DFT results

r²SCAN run on Rh self-diffusion along the coincidence interface of Rh(111) with Al-terminated α-Al2O3(0001), matched at 3:1 surface cells, rotated by 30°, Al2O3 strained by -2.2% and -2.2% (remark: this method missed its lab check; an idealized interface; the cell's two interfaces act on each other across the thin layer) finished: formation energy of the Rh vacancy = 1.06 eV, formation energy of the Rh self-interstitial = 3.10 eV
r²SCAN run on wurtzite GaN co-doped with Mg (33.3% of cation sites) and Nb (16.7% of cation sites), stress-free, one quasi-random Ga24Mg16Nb8N48 cell, single domain (remark: not checked against measurements) finished: piezoelectric constant e33 = 1.63 C/m², piezoelectric constant e31 = -0.38 C/m², piezoelectric constant e15 = -0.17 C/m², piezoelectric constant e31,f of a clamped film = -1.15 C/m²
r2SCAN ΔSCF on r2SCAN+rVV10 geometries run on amorphous SiO2 surface with OH at an areal density of 4.1 nm⁻², C atom (in a molecule with no bond to the surface; bonded to 2 H, C and I) of intact adsorbed EtI, coverage 0.69 per nm² (remark: not checked against measurements; one small patch, and a learned potential made the glass; the surface is metastable, as it has a lower form) finished: core-level C 1s binding-energy shift (relative to C bonded to 2 H, C and I in gaseous EtI) = -0.60 eV, initial-state part of the C 1s shift (relative to C bonded to 2 H, C and I in gaseous EtI) = 0.26 eV, final-state (screening) part of the C 1s shift (relative to C bonded to 2 H, C and I in gaseous EtI) = -0.86 eV
B2GP-PLYP-D3(BJ)//ωB97X-D3(BJ) run on formation of the MoHF4⁺/H⁻ ion pair (cation rearranged) in electron collisions with free MoH2F4 molecules (remark: not checked against measurements; lacks the spin-orbit correction) finished: thermochemical threshold energy at 0 K = 10.35 eV
DD-r2SCAN run on corundum (Al2O3), Y incorporated on the Al sublattice (Y_{Al}), net spin 1 μB at charge +1 and 0 μB at charge 0 (remark: the carrier changes its orbital on the way; such barriers missed their lab check, and real ones can be far lower) finished: Marcus capture barrier (hole capture at charge 0) = 0.01 eV
PBE0-D3(BJ) on r2SCAN+rVV10 geometries run on non-crystalline HfO2, reaction Hf-O + H2 → Hf-H + H-O of one molecule with one Hf-O bond, at one 2 Å bond picked as typical, with the attacked Hf bonded to 5 O, and the leaving O to 4 Hf at angles of 102°, 108° and 123° to the bond (remark: the same calculation in r2SCAN+rVV10 missed its lab check on reaction energies; a learned potential made the glass; other bonds change too; the search is unsure in glasses with a metal; the attacked bond doesn't fully break) finished: reaction energy (from the free gas and the empty glass, negative if favourable) = 1.31 eV
HSE06 run on Ge, Si–N defect pair (Si_{Ge}–N_{Ge}), at the measured lattice, charge +1, C3v symmetry, local vibrational mode: the 3rd highest of 4, shared by the defect's N and Si, 2-fold degenerate finished: harmonic wavenumber (64-site cell, one k-point) = 332 cm-1
B2GP-PLYP-D3(BJ)//ωB97X-D3(BJ) run on the gas-phase dissociative ionization e⁻ + HfCl(NH2)3 → Hf(NH2)3⁺ + Cl + 2 e⁻ (remark: not checked against measurements) finished: thermochemical threshold energy at 0 K = 11.32 eV
r2SCAN+rVV10 run on V/N co-substituted polar orthorhombic ZrO2, V at 12.5% of the cation sublattice and N at 6.25% of the anion sublattice, stress-free, one quasi-random Zr28V4O60N4 cell (remark: the polar phase is strongly distorted; a more distorted form of the stress-free polar phase is lower) finished: mean Born effective charge of V = 4.77 e, mean Born effective charge of Zr = 5.48 e, mean Born effective charge of O = -2.71 e, mean Born effective charge of N = -2.44 e
HSE06 on r2SCAN geometries run on amorphous In-Ga-Zn oxide (In:Ga:Zn = 5:1:6), O atom (bonded to 1 Ga and 2 Zn at 1.83 to 1.98 Å), defect-free, quenched sample 1 (remark: such values missed their lab check; a learned potential made the glass) finished: quadrupole coupling C_Q of ¹⁷O = -4.28 MHz
r2SCAN+rVV10//rev-vdW-DF2 run on Ti5Si3 (P63/mcm) finished: formation energy = -0.8 eV per atom; vs measured: formation enthalpy = -0.7535 eV/atom (298 K)
LC-ωPBE-D3(BJ)/SMD//B3LYP-D4 run on aqueous cleavage of the Si-Si bond of Si(OSiH3)(SiH3)(OH)-SiH3 (a cluster model of silicon with oxygen) by F⁻, 3 further explicit waters, etchant at 1 mol/L, associative path (remark: this method missed its lab check; the change with temperature is unreliable) finished: log10 of the Eyring rate per bond in s⁻¹ (80 °C, 1 mol/L of etchant) = 1.7
r²SCAN run on a-InGaZnO (In:Ga:Zn = 1:3:2), O atom (bonded to 1 In, 1 Ga and 1 Zn at 1.87 to 2.12 Å), defect-free, quenched sample 1 (remark: such values missed their lab check; a learned potential made the glass) finished: quadrupole coupling C_Q of ¹⁷O = 4.33 MHz, field-gradient asymmetry η = 0.59
HSE06-D3(BJ)//r2SCAN+rVV10 run on otherwise clean Si(001)-2x1, the first atom's dimer partner being one Ga atom, reaction Cl* + H* → HCl(g) (recombinative desorption) at neighbouring atoms of two dimers in one row (Si-Cl and Si-H), 2.36 nm² cell (remark: r2SCAN+rVV10 missed its lab check on barriers) finished: activation barrier = 2.72 eV, reverse barrier (from the adsorbed products) = 0.34 eV, overall barrier (largest rise from any state to a later one, desorption included) = 2.83 eV
PBE0-D3(BJ) run on the gas-phase reaction Ag(OtBu) → Ag + OtBu finished: Ag-O distance to the leaving ligand in the reactant = 2.029 Å, total Wiberg-Mayer bond order to the leaving ligand = 0.64, relaxed force constant of the bond that breaks = 191 N/m, Bader charge on the leaving ligand in the reactant = -0.55 e, electronic dissociation energy to unrelaxed fragments = 176 kJ/mol
r2SCAN+rVV10 run on pristine Cu(111), reaction Ru(tmm)(CO)3 → Ru(tmm)(CO)2* + CO* (Ru(tmm)(CO)3 = tricarbonyl(trimethylenemethane)ruthenium) at a full inhibitor layer of acetylacetone (enol) (bound by Hacac → C5H7O2* + ½ H2; 2.7 per nm²), less one molecule per cell,, 1.48 nm² cell (remark: an unconfirmed saddle; the inhibitors move aside, over an unknown barrier) finished: Bader charge of the reacting Ru atom at the transition state = 0.61 e, Bader charge of the reacting C atom at the transition state = 0.73 e
r²SCAN run on amorphous Ga2O3 (a-Ga2O3), O atom (bonded to 3 Ga; 3.02 Å from the defect) at an O vacancy holding one H (charge -1; as H on metal; the missing O was bonded to 3 Ga; nearest metals Ga at 1.6 Å, Ga at 1.6 Å, Ga at 2.1 Å, Ga at 3.3 Å and Ga at 3.4 Å) (remark: not checked against measurements; a learned potential made the glass; metals trap two of the electrons, and in HSE06 such forms are almost never as stable as charge +1; without the cell's charged background, about 0.2 eV higher per unit of positive charge; with the core hole its sign may differ) finished: initial-state O 1s binding-energy shift (relative to its element's mean in the defect-free film) = 0.34 eV, initial-state O 1s binding-energy shift (relative to the same atom without the defect) = -0.10 eV
r2SCAN + transition-state theory with r2SCAN vibrations run on CuAl (C2/m, #12), stoichiometric crystal, cell with β = 125° (remark: this method missed its lab check on diffusion in compounds; leaves out a mechanism that could be faster; a lower path may exist) finished: Arrhenius activation energy at 300 °C of the net-transport (not tracer) diffusivity of Al (along c) = 2.06 eV, log10 of the net-transport (not tracer) diffusivity of Al in cm²/s at 100 °C (along c) = -27.9, log10 of the net-transport (not tracer) diffusivity of Al in cm²/s at 300 °C (along c) = -18.3, log10 of the net-transport (not tracer) diffusivity of Al in cm²/s at 400 °C (along c) = -15.6, prefactor of the net-transport (not tracer) diffusivity of Al (along c) = 0.6 cm²/s, activation volume of the net-transport (not tracer) diffusivity of Al (along c) = 0.50 atomic volumes
scalar-relativistic PBE0 run on isolated system of one neutral indium atom and one neutral antimony atom, lowest electronic state found, relative to the separate atoms (remark: not checked against measurements) finished: interaction energy (0.35 Å apart) = 9271.5 eV, interaction energy (0.4 Å apart) = 6451.6 eV, interaction energy (0.45 Å apart) = 4690.7 eV, interaction energy (0.5 Å apart) = 3490.7 eV, interaction energy (0.6 Å apart) = 1983.7 eV, interaction energy (0.7 Å apart) = 1152.2 eV
LAK ΔSCF on r2SCAN geometries run on amorphous InGaZnO4 (a-InGaZnO4), O atom (neighbours Ga at 1.83 Å (which has 4 O), Zn at 1.87 Å (4 O), Zn at 2.05 Å (5 O), Zn at 2.24 Å (5 O); 3.67 Å from the defect) at an O vacancy holding one H (charge -1; as H on metal; the missing O was bonded to 2 In and 1 Zn; nearest metals In at 2.0 Å, In at 2.1 Å, Zn at 2.4 Å, Ga at 2.8 Å and Ga at 2.9 Å) (remark: not checked against measurements; a learned potential made the glass; metals trap two of the electrons, and in HSE06 such forms are almost never as stable as charge +1; without the cell's charged background, about 0.2 eV higher per unit of positive charge) finished: core-level O 1s binding-energy shift (relative to its element's mean in the defect-free film) = -0.24 eV
PBE0-D3(BJ)//ωB97X-D3(BJ) run on dissociative electron attachment to gas-phase SiFBr3 yielding Br⁻ and SiFBr2 (remark: not checked against measurements) finished: thermochemical threshold energy at 0 K = 0.58 eV
r²SCAN run on amorphous In-Ga-Zn oxide (In:Ga:Zn = 1:2:1), Zn atom (bonded to 4 O; 3.98 Å from the defect) at interstitial H (charge +1; as a hydroxyl; nearest metals Zn at 2.5 Å, Zn at 2.5 Å, Zn at 2.5 Å, Ga at 3.2 Å and Ga at 3.2 Å) (remark: such values missed their lab check; a learned potential made the glass) finished: quadrupole coupling C_Q of ⁶⁷Zn = -19.7 MHz, field-gradient asymmetry η = 0.82
GGA-PBEsol run on Heusler Ni2ZrIn (Fm-3m), r2SCAN structure finished: ballistic conductance per area (across the (001) plane) = 0.647 ×10¹⁵ S/m², ballistic conductance per area (across the (110) plane) = 0.702 ×10¹⁵ S/m², ballistic conductance per area (across the (111) plane) = 0.755 ×10¹⁵ S/m²
rev-vdW-DF2 run on bilayer of α-In2Se3-type Ga2Se3 (fourfold side down) sliding from AbBcA BcCaB to AbBcA CaAbC stacking, sites lettered from the bottom, anions in capitals (remark: not checked against measurements; rough, as the gap is nearly or fully closed; sensitive to the choice of valence shells) finished: interlayer binding energy (in AbBcA BcCaB stacking) = 17.19 meV/Å², peak interlayer shear stress (out of AbBcA BcCaB stacking) = 365 MPa